Task: estimate the vdW-DF-cx result for a 2D sheet of Bi$_{2}$SeTe$_{2}$ (parallel bilayer, Te-on-Se stacking).
Answer: ionization potential 5.14 eV

Q: What does optB88-vdW give for a 2D sheet of InS (bilayer, 180° twist, S on top of S)?
A: The ionization potential is 6.50 eV.

Task: estimate the r²SCAN result for a 2D sheet of SeTeW (parallel bilayer, Se-on-W stacking) (remark: doubtful).
Answer: ionization potential 4.12 eV

Q: What does SCAN give for a sheet of InGaTe2 (two layers, parallel, Te over Te) (remark: doubtful)?
A: The ionization potential is 5.43 eV.

Q: What does PW91 give for a sheet of SnBiSbTe4 (two layers, parallel, Te over Sb)?
A: The ionization potential is 4.91 eV.

Q: What does r²SCAN give for a 2D sheet of MoSeTe (parallel bilayer, Te-on-Se stacking) (remark: doubtful)?
A: The ionization potential is 5.68 eV.

Q: What does rev-vdW-DF2 give for a 2D sheet of GeSe (bilayer, 180° twist, Ge on top of Ge) (remark: doubtful)?
A: The ionization potential is 5.81 eV.

Task: estimate the LDA result for a 2D sheet of S$_{2}$Sn.
Answer: ionization potential 6.81 eV

Q: What does rev-vdW-DF2 give for a 2D sheet of Se$_{2}$W?
A: The ionization potential is 5.32 eV.

Task: estimate the r2SCAN+rVV10 result for a 2D sheet of ordered In$_{0.5}$Ga$_{0.5}$Se (bilayer, 180° twist, Se on top of Se) (remark: doubtful).
Answer: ionization potential 6.18 eV

Task: estimate the LDA result for a sheet of InGaS2 (remark: doubtful).
Answer: ionization potential 6.55 eV

Q: What does PBE+D4 give for a 2D sheet of Bi$_{2}$Se$_{3}$?
A: The ionization potential is 5.93 eV.

Task: estimate the rev-vdW-DF2 result for a 2D sheet of PtS$_{2}$.
Answer: ionization potential 6.43 eV

Q: What does LDA give for a 2D sheet of S$_{2}$W (bilayer, 0° twist, S atop S)?
A: The ionization potential is 5.82 eV.

Task: estimate the PBE+D3(BJ) result for a 2D sheet of CdCl$_{2}$ (bilayer, 0° twist, Cl atop Cl).
Answer: ionization potential 7.98 eV

Task: estimate the HSE result for a 2D sheet of GeSb$_{2}$Te$_{4}$ (remark: doubtful).
Answer: ionization potential 4.79 eV

Q: What does GGA-PBE give for a 2D sheet of PbSb$_{2}$Te$_{4}$ (bilayer, 0° twist, Te atop Te)?
A: The ionization potential is 4.92 eV.

Q: What does PBE+D3(BJ) give for a sheet of InSbSe2Te (two layers, parallel, Te over In) (remark: doubtful)?
A: The ionization potential is 5.61 eV.

Task: estimate the rev-vdW-DF2 result for a 2D sheet of Te$_{2}$W (bilayer, 180° twist, Te on top of W).
Answer: ionization potential 4.86 eV

Task: estimate the PBE+D3(BJ) result for a sheet of InTe (two layers, turned 180°, Te over Te).
Answer: ionization potential 5.19 eV

Q: What does rSCAN give for a 2D sheet of HfSSe (bilayer, 180° twist, S on top of S) (remark: doubtful)?
A: The ionization potential is 6.09 eV.

Q: What does LDA give for a sheet of SnSe2 (two layers, parallel, Se over Se)?
A: The ionization potential is 6.08 eV.

Task: estimate the r2SCAN+D3(BJ) result for a 2D sheet of ordered In$_{0.5}$Ga$_{0.5}$S$_{0.5}$Se$_{0.5}$ (bilayer, 180° twist, Se on top of In) (remark: doubtful).
Answer: ionization potential 6.45 eV

Q: What does PBE+D3(BJ) give for a sheet of ScBiSe2Te (two layers, turned 180°, Te over a deeper Se) (remark: doubtful)?
A: The ionization potential is 3.91 eV.

Q: What does HSEsol give for a 2D sheet of S$_{2}$Zr (bilayer, 0° twist, S atop S)?
A: The ionization potential is 6.96 eV.

Task: estimate the PBEsol+D3(BJ) result for a 2D sheet of GaSe (bilayer, 180° twist, Se on top of Ga).
Answer: ionization potential 5.45 eV

Q: What does PBE+D3(BJ) give for a 2D sheet of ordered InSe$_{0.5}$S$_{0.5}$ (bilayer, 180° twist, Se on top of S) (remark: doubtful)?
A: The ionization potential is 6.16 eV.

Q: What does PBE+D3(BJ) give for a 2D sheet of InSe (bilayer, one layer rotated by 180°, Se at the hollow site)?
A: The ionization potential is 5.60 eV.

Task: estimate the r2SCAN+rVV10 result for a 2D sheet of GaTe.
Answer: ionization potential 5.58 eV

Task: estimate the PBE+D3(BJ) result for a sheet of MoS2 (two layers, parallel, S over S).
Answer: ionization potential 5.70 eV

Task: estimate the PBE+D3(BJ) result for a 2D sheet of Bi$_{2}$S$_{3}$ (bilayer, 180° twist, S on top of S).
Answer: ionization potential 6.28 eV

Q: What does PBEsol+D3 give for a 2D sheet of ordered GaSe$_{0.5}$S$_{0.5}$ (parallel bilayer, S-on-Ga stacking) (remark: doubtful)?
A: The ionization potential is 5.36 eV.